When C8H4N2S2 in P21/c (at 4.5 gigapascals) is calculated with r2SCAN+D4, the directional harmonic mean hole mass ⟨1/mh*⟩⁻¹ is 1.731 m₀.

We ran PBEsol on K2 S1 Se3 Sr1 Zn2 in P-1 (remark: doubtful: it relaxed to a cell whose proportions differ from the given one's by over 8%) and found that its directional harmonic mean hole mass ⟨1/mh*⟩⁻¹ is 0.791 m₀ and its energy relative to the ordered Cm structure is -10.89 meV/atom.